Relaxed structures from a DFT study of a free-standing (100) film of 6 cation layers cut from β (C2/m) Ga2O3; indexed on a 12.2 × 3.0 × 5.8 Å cell, 2×1 cell, bare, doped with 1 Sc for Ga per 35 Å² cell

They can include metastable forms, forms that only their symmetry keeps from distorting, and reference structures, such as a clean host or a free molecule. Many lattices were held, and may come from another functional. Learned potentials proposed many of the starting structures, and made any amorphous part.

A film (23 Ga, 36 O and 1 Sc atoms), relaxed in r2SCAN+rVV10:
60
Lattice="6.0842 0 0 0 5.8131 0 0 0 30" pbc="T T F"
O 1.524 1.646 7
O 4.566 1.646 7
O 1.524 4.156 7.017
O 4.566 4.156 7.017
Ga 0.003 2.899 7.268
Ga 3.045 2.899 7.268
Ga 1.523 5.812 7.883
Ga 4.566 5.812 7.883
O 0.003 0.007 8.949
O 3.045 0.007 8.949
O 0.003 2.875 9.164
O 3.045 2.875 9.164
Ga 1.524 2.907 10.188
Ga 4.566 2.907 10.188
Ga 0.003 5.726 10.9
Ga 3.045 5.726 10.9
O 1.524 4.524 11.039
O 4.566 4.524 11.039
O 1.524 1.286 11.096
O 4.567 1.286 11.096
O 0.003 0.127 12.928
O 3.045 0.127 12.928
O 0.003 2.726 12.991
O 3.045 2.726 12.991
Ga 1.524 1.502 13.103
Ga 4.566 1.502 13.103
Ga 0.004 4.334 13.88
Ga 3.046 4.335 13.879
O 1.525 4.371 14.92
O 4.566 4.371 14.92
O 1.525 1.396 15.033
O 4.568 1.396 15.033
Ga 0.004 1.429 16.076
Ga 3.046 1.436 16.072
Ga 1.521 4.265 16.85
Ga 4.571 4.265 16.85
O 0.004 3.04 16.959
O 3.046 3.043 16.966
O 0.005 5.638 17.027
O 3.047 5.642 17.025
O 1.518 1.244 18.914
O 4.575 1.244 18.914
O 1.519 4.481 18.857
O 4.574 4.481 18.857
Ga 3.046 0.045 19.038
Ga 0.004 0.037 19.073
Ga 1.525 2.861 19.761
Ga 4.569 2.861 19.761
O 0.005 2.892 20.797
O 3.047 2.888 20.791
O 0.005 5.763 21.044
O 3.047 5.755 20.961
Ga 1.565 5.77 22.075
Ga 4.528 5.77 22.075
Ga 3.046 2.87 22.696
Sc 0.005 2.871 22.799
O 1.608 1.567 22.983
O 4.486 1.567 22.983
O 1.608 4.17 23
O 4.486 4.17 23

A film (23 Ga, 36 O and 1 Sc atoms), relaxed in r2SCAN+rVV10:
60
Lattice="6.0842 0 0 0 5.8131 0 0 0 30.1" pbc="T T F"
O 1.516 1.641 7.014
O 4.558 1.641 7.014
O 1.516 4.151 7.031
O 4.558 4.151 7.031
Ga 3.038 2.894 7.284
Ga 6.08 2.894 7.284
Ga 1.517 5.807 7.894
Ga 4.559 5.807 7.894
O 3.038 0.001 8.96
O 6.08 0.001 8.96
O 3.037 2.869 9.178
O 6.079 2.869 9.178
Ga 1.517 2.9 10.201
Ga 4.559 2.9 10.201
Ga 3.037 5.719 10.91
Ga 6.079 5.718 10.911
O 1.516 4.517 11.05
O 4.557 4.517 11.05
O 1.515 1.278 11.105
O 4.557 1.278 11.105
O 3.035 0.12 12.937
O 6.077 0.117 12.936
O 3.035 2.718 13.005
O 6.077 2.718 12.997
Ga 1.514 1.495 13.108
Ga 4.558 1.495 13.108
Ga 3.035 4.329 13.893
Ga 6.077 4.324 13.891
O 1.513 4.361 14.932
O 4.556 4.361 14.932
O 1.509 1.383 15.036
O 4.559 1.383 15.036
Ga 3.035 1.416 16.063
Ga 6.076 1.412 16.083
O 6.075 3.034 16.939
Ga 1.507 4.243 16.864
Ga 4.558 4.243 16.864
O 3.032 3.018 16.985
O 3.031 5.616 17.009
O 6.073 5.636 17.062
O 1.449 4.445 18.896
O 4.608 4.445 18.896
O 1.434 1.291 18.987
O 4.621 1.291 18.986
Ga 6.07 0.024 19.111
Sc 3.028 0.064 19.15
Ga 1.473 2.879 19.868
Ga 4.579 2.879 19.868
O 3.026 2.892 20.868
O 6.068 2.917 20.933
O 6.067 5.766 21.111
O 3.024 5.759 21.195
Ga 1.485 5.771 22.22
Ga 4.563 5.771 22.22
Ga 3.026 2.873 22.783
Ga 6.068 2.873 22.822
O 1.502 1.62 23.063
O 4.549 1.62 23.063
O 1.503 4.12 23.086
O 4.548 4.12 23.086

A film (23 Ga, 36 O and 1 Sc atoms), relaxed in r2SCAN+rVV10:
60
Lattice="6.0842 0 0 0 5.8131 0 0 0 30.1" pbc="T T F"
O 1.515 1.628 7.021
O 4.557 1.632 7.024
O 1.515 4.14 7.034
O 4.557 4.141 7.046
Ga 3.034 2.883 7.288
Ga 6.08 2.883 7.288
Ga 1.515 5.793 7.905
Ga 4.557 5.799 7.91
O 3.035 5.805 8.972
O 6.08 5.805 8.972
O 0.002 2.862 9.184
O 3.03 2.861 9.184
Ga 1.516 2.89 10.219
Ga 4.558 2.894 10.188
Ga 0 5.71 10.927
Ga 3.035 5.71 10.927
O 1.517 4.521 11.032
O 4.561 1.261 11.081
O 4.559 4.501 11.077
O 1.518 1.285 11.151
O 0.055 0.099 12.985
O 2.987 0.1 12.984
O 0.073 2.783 13.077
O 2.969 2.783 13.077
Ga 1.521 1.496 13.179
Sc 4.563 1.54 13.201
Ga 0.033 4.362 13.997
Ga 3.014 4.362 13.997
O 4.565 4.367 15.014
O 1.525 1.408 15.148
O 1.524 4.4 15.075
O 4.567 1.392 15.226
Ga 0.021 1.436 16.229
Ga 3.03 1.436 16.229
Ga 1.526 4.27 16.994
Ga 4.568 4.271 16.963
O 0.006 3.051 17.1
O 3.045 3.051 17.1
O 0.008 5.636 17.162
O 3.046 5.636 17.161
O 1.53 1.241 19.037
O 4.572 1.241 19.041
O 1.529 4.482 18.998
O 4.571 4.482 18.985
Ga 0.007 0.036 19.187
Ga 3.053 0.036 19.187
Ga 1.531 2.856 19.894
Ga 4.573 2.86 19.886
O 0.008 2.886 20.914
O 3.053 2.886 20.914
O 0.01 5.758 21.135
O 3.053 5.758 21.135
Ga 1.532 5.765 22.2
Ga 4.574 5.766 22.201
Ga 0.01 2.865 22.809
Ga 3.054 2.865 22.809
O 1.532 1.609 23.062
O 4.574 1.609 23.065
O 1.532 4.117 23.078
O 4.574 4.118 23.079
